crystal & symmetry & case & functional & result \\
\hline
InLiS & Pma2 & - & PBEsol & electronic DOS in a window of about ±0.4 eV centered on the Fermi energy 0.241 states/eV per atom \\
NbGe2 (niobium digermanide) & No. 139 & at 3 GPa & PW91 & electronic DOS in a window of about ±0.2 eV centered on the Fermi energy 0.318 states/eV per atom; average electron speed at the Fermi level 6.787 10⁵ m/s \\
SrGa2Se4 (strontium selenogallate) & No. 66 & - & PBEsol+D3 & calculated energy gap 1.83 eV \\
Ba2SrHf3O9 & P4/mmm & - & PBE & formation energy -3.43 eV atom⁻¹ \\